Simulation summary

| formula | space group | system | theory | remark | result |
|---|---|---|---|---|---|
| Mo3Al | Pm-3n | free-standing 0.68 nm thick (100) film, 5 atomic layers, both faces Al/Mo-terminated, 300 K, current along the less conductive in-plane <100> axis | PBEsol on rescaled r2SCAN geometries | not checked against measurements; functionals differ widely on its moments | ballistic conductance per width (Fermi level shifted by -0.2 eV) 6.64 G₀/nm; ballistic conductance per width (Fermi level shifted by -0.1 eV) 6.34 G₀/nm; ballistic conductance per width (Fermi level shifted by +0.1 eV) 5.79 G₀/nm; ballistic conductance per width (Fermi level shifted by +0.2 eV) 6.21 G₀/nm |
| m-HfO2 (100) twin boundary | - | - | r2SCAN | - | radius of the largest interstitial hole, to the nearest nucleus 2.03 Å |
| the reaction COOH* → CO* + OH* on Si-terminated Mo5Si3(110) | - | - | r2SCAN+rVV10//rev-vdW-DF2 | not checked against measurements | reaction energy (each species adsorbed separately) -1.09 eV |
| TiN(111), with a full layer of NH in the places of the next N | - | etch step *Ti + *NH2 + HF(g) → *Ti-F + NH3(g) (HF turning NH2 into NH3; once the site has reacted with 1 HF), periodic surface cell, 0.93 nm² in area | rev-vdW-DF2//r2SCAN+rVV10 | not checked against measurements; a better way to the gas may need less | overall barrier (largest rise from any state to a later one, desorption included) 0.97 eV |